At the HISS level, orthorhombic Sn4Cu [Ccce] (-2% [010] uniaxial strain) shows a density of states within about 0.2 eV of the Fermi level of 0.373 states/eV per atom and a uniaxial stress, positive in tension of -1.533 GPa.
At the WC level, trigonal Al2Ga2N3As [P3m1] (under 20 GPa) shows a density of states within about 0.2 eV of the Fermi level of 0.176 states/eV per atom.